First-principles data

Crystal  Symmetry  System  Method  Result
Ba2PdO2F2  I4/mmm  -  DFT (r2SCAN)  closest Pd–O contact distance 2.08 Å; closest Ba–F contact distance 2.63 Å
Mg₂Cd₂Te₃Se  C2  for T = 300 K  r2SCAN+rVV10  phonon frequency at which cumulative κ_lat reaches 50% of the total 24 cm^-1; phonon frequency at which cumulative κ_lat reaches 90% of the total 59 cm^-1